| compound | symmetry | system | theory | remark | ΔE_sub [eV] |
|---|---|---|---|---|---|
| GeSiN2O | Pc | point defect P_N (site 1 of 4), 1 in 16 | GGA-PBEsol | doubtful: the cell isn't fully relaxed | 3.40 |
| LaYPd5Ga2 | P4/mmm | Si substituting for Ga, 1 in 8 | GGA-PBEsol | - | -0.60 |
| InGaAlSb3 | P2 | Tl substituting for In, 1 in 4 | DFT-LDA | doubtful: it includes the strain energy of another functional's geometry | 0.54 |
| Mn3Al10 | P63/mmc | Co substituting for Mn, 1 in 6 | GGA-PBEsol | - | -0.47 |
| intermetallic Ni2Au2In | C2/c | point defect Pb_In, 1 in 6 | vdW-DF2 | doubtful: it includes the strain energy of another functional's geometry | 0.77 |
| intermetallic Pt2CuAl | P4/mmm | point defect Ni_Cu, 1 in 8 | SevenNet-l3i5 (machine-learned potential) | - | 0.36 |
| Ga4SnSb2Se | I-42m | Bi substituting for Sb, 1 in 10 | N12 | doubtful: it includes the strain energy of another functional's geometry | 0.47 |
| Ti5C3P2 | R-3m | point defect O_C (site 1 of 2), 1 in 12 | HSE | - | -3.13 |
| intermetallic Ba4SrInGa5 | P-6m2 | point defect Al_Ga (3-fold site), 1 in 20 | GGA-PBEsol | - | 0.43 |
| Ti6Ta2Si5Ge3 | Pm | point defect Zr_Ta (next to 3 Ge, 5 Si, 2 Ta and 2 Ti), 1 in 4 | rev-vdW-DF2 | doubtful: it includes the strain energy of another functional's geometry | -0.76 |
| intermetallic Y2Pt3ZnGa4 | C222 | point defect Ni_Pt (4-fold site), 1 in 9 | HSE | - | 1.28 |
| MoWS2Se2 | - | point defect As_S (next to 2 Mo and 1 W) in a sheet, 1 in 12 | r2SCAN+rVV10 | doubtful: the cell isn't fully relaxed | 2.35 |
| platinum telluride (PtTe2) | C2/m | point defect Ga_Pt, 1 in 12 | MACE-MPA-0 (machine-learned potential) | doubtful: it includes the strain energy of another functional's geometry | 0.66 |
| intermetallic Mg3ZnAl3 | P6_3/m | point defect Sn_Al, 1 in 12 | GGA-PBEsol | doubtful | 0.14 |
| tantalum sulfide (TaS2) | R-3m | point defect Sc_Ta, 1 in 8 | rVV10 | - | -1.88 |
| ordered HfS1.5Se0.5 | - | point defect Te_Se in a sheet, 1 in 6 | HSE | - | 0.89 |
| bcc W | - | point defect Cd_W, 1 in 32 | AM05 | doubtful: it includes the strain energy of another functional's geometry | 2.19 |
| Zr2Pd9Ge | P4/mmm | Ti substituting for Zr, 1 in 4 | AM05 | doubtful: it includes the strain energy of another functional's geometry | 0.75 |
| intermetallic Pt5Al | C2/m | point defect Zn_Pt (site 2 of 3), 1 in 30 | r2SCAN+SOC | doubtful: it includes the strain energy of another functional's geometry | -0.83 |
| intermetallic PtPd3Bi8 | R-3 | point defect Ag_Bi (next to 1 Bi and 3 Pd), 1 in 16 | GGA-PBEsol | - | 1.13 |
| Ga2InAsSb2 | P3m1 | point defect Sn_Sb (next to 1 Ga and 3 In), 1 in 8 | DFT-LDA | doubtful: it includes the strain energy of another functional's geometry | 0.37 |
| alpha-As2Se3 | - | point defect Bi_Se (site 2 of 3), 1 in 24 | rVV10 | - | 1.09 |
| Cu2GeS3 | Imm2 | point defect Zn_Cu, 1 in 10 | DFT-LDA | doubtful: it includes the strain energy of another functional's geometry | -0.31 |
| LiNbO3-type TiMgO3 | R3c | point defect Ir_Mg, 1 in 8 | HSE | - | 7.08 |